Simulation summary

We ran GGA-PBEsol on NaBiSn2O6 [C2/m] and found that its V/N is 16.3 A^3/atom.

When MnRu2Zn [Fm-3m] is calculated with MACE-MPA-0 (machine-learned potential) (remark: not the ground state), the V/N is 13.5 A^3/atom.